crystal	case	theory	remark	site spin magnetisation (Voronoi-cell integration) [electrons]	s-orbital spin population in the atom's PAW sphere [electrons]	p contribution to the site's PAW-sphere spin magnetisation [electrons]	d-projected spin magnetization within the atom's PAW sphere [electrons]
silicon	Sn–Ga defect pair (Sn_{Si}–Ga_{Si}), charge 0, spin 1/2, about C3v symmetry, nucleus: Ga with 3 Si at 2.36 to 2.37 Å and 1 Sn at 2.66 Å, part of the defect, 2.66 Å from the atom with the most spin	DFT-HSE06	probably depends on the cell's size	0.137	0.002	0.106	0.012